DFT results

Task: estimate the r2SCAN meta-GGA result for Ca2Au4Zn3Al [P-4m2].
Answer: ε$_{1}$ at 633 nm -17 and dielectric loss factor ε″ at 633 nm wavelength 12

Task: estimate the r2SCAN meta-GGA result for cubic ErCu2In [Fm-3m, No. 225].
Answer: ε$_{1}$ at 633 nm 0.98 and dielectric loss factor ε″ at 633 nm wavelength 16

Task: estimate the r2SCAN meta-GGA result for Pd$_{5}$CuAg$_{2}$ [I4/mmm].
Answer: ε$_{1}$ at 633 nm -10 and dielectric loss factor ε″ at 633 nm wavelength 15

Task: estimate the r2SCAN meta-GGA result for Ni$_{8}$AlGe$_{2}$ [Immm].
Answer: ε$_{1}$ at 633 nm -11 and dielectric loss factor ε″ at 633 nm wavelength 17

Task: estimate the r2SCAN meta-GGA result for Ca$_{2}$Pt$_{3}$AgSn$_{4}$ [P$\bar{4}$m2].
Answer: ε$_{1}$ at 633 nm -9.2 and dielectric loss factor ε″ at 633 nm wavelength 13

Task: estimate the r2SCAN meta-GGA result for MgZr$_{3}$NiIr$_{2}$Al$_{2}$ [Amm2].
Answer: ε$_{1}$ at 633 nm 0.78 and dielectric loss factor ε″ at 633 nm wavelength 26

Task: estimate the r2SCAN meta-GGA result for Ag2Zn8Al [C2/m].
Answer: ε$_{1}$ at 633 nm -32 and dielectric loss factor ε″ at 633 nm wavelength 16

Task: estimate the r2SCAN meta-GGA result for NbRuIrPt [Pmmm].
Answer: ε$_{1}$ at 633 nm 15 and dielectric loss factor ε″ at 633 nm wavelength 52

Task: estimate the r2SCAN meta-GGA result for YRhP [P213].
Answer: ε$_{1}$ at 633 nm 5.5 and dielectric loss factor ε″ at 633 nm wavelength 20

Q: What does r2SCAN meta-GGA give for TiW7 [R-3m]?
A: The ε$_{1}$ at 633 nm is -2.6 and the dielectric loss factor ε″ at 633 nm wavelength is 25.

Q: What does r2SCAN meta-GGA give for Zr$_{2}$NiRhCu$_{2}$In$_{2}$ [P$\bar{4}$m2]?
A: The ε$_{1}$ at 633 nm is 5.2 and the dielectric loss factor ε″ at 633 nm wavelength is 16.

Q: What does r2SCAN meta-GGA give for La$_{3}$CuAl$_{4}$ [Pmmn]?
A: The ε$_{1}$ at 633 nm is -2.1 and the dielectric loss factor ε″ at 633 nm wavelength is 22.